| Crystal | System | Method | Remark | Most stable charge state for EF at the bixbyite In2O3 VBM [e] | Stable charge state with the Fermi level at the conduction band minimum of bixbyite In2O3 [e] |
|---|---|---|---|---|---|
| O vacancy near the interface of amorphous Al2O3 on the (001) surface of bixbyite In2O3 | at a depth of 4.8 Å inside the bixbyite In2O3, measured from interface 2, with 4 In nearest neighbours | DFT-r2SCAN | one site in one model; shallow levels aren't counted | 2 | 1 |